Calculated properties

According to r2SCAN+rVV10, GaN(10-10), with one NH2 on each top Ga and one H on each top N, after adsorbing 6.1 HF per nm² (0.99 nm² cell) (remark: from a provisional projection) has a mean ICOHP of the intact back bonds to N before the modification (surface Ga bonded to 2 F of the added atoms) of -5.46 eV and a mean ICOHP of the intact back bonds to N after the modification (surface Ga bonded to 2 F of the added atoms) of -5.06 eV.